| Crystal | Space group | Case | Method | Density of electronic states g(E) within roughly 0.2 eV on either side of the Fermi level [states/eV per atom] |
|---|---|---|---|---|
| Rh3Nb(111) surface | Pm-3m | 8.9 Å thin film | DFT-r2SCAN | 1.006 |
| Ga2IrSr2(010) surface | C2/m | 8.7 Å thin film | DFT-PBEsol | 0.769 |